Sn₇Ge₉ (P3m1, No. 156) was studied in GFN1-xTB (tight binding), where its lowest optical phonon at the zone centre (negative if imaginary) equals 17.72 cm⁻¹.
V₂Pt₃Zn (P4/mmm, No. 123) was studied in LDA (remark: without LO-TO splitting), where its highest zone-center phonon frequency equals 319 cm-1.
Ga₄AsSb₃ (I4̄2m, No. 121) was studied in PBEsol+D3, where its formation energy equals -0.17 eV/atom.
BAl2P2Sb (P3m1) was studied in GGA-PBEsol, where its density equals 3.479 g/cm³, its mean distance to the nearest neighbour equals 2.220 Å, its lattice constant a equals 3.804 Å, its lattice constant c equals 9.463 Å and its mean distance from the B site to its 4 nearest neighbours equals 2.239 Å.